With HSE, we obtain for a C dangling bond (three Si back bonds) near the interface of SiO2 with the polar faces of 4H-SiC (0.8 Å into the 4H-SiC from interface 2, the C face, (000-1), of 4H-SiC against SiO2, total charge -1, reaction: C-H → bare C + H in a nearby bond) (remark: one path at one site in one model; the bonds that change differ from those named; this method missed its lab check) a forward energy barrier of 2.93 eV, an E_a,rev of 2.22 eV and an energy change of the reaction (products minus reactants) of 0.71 eV.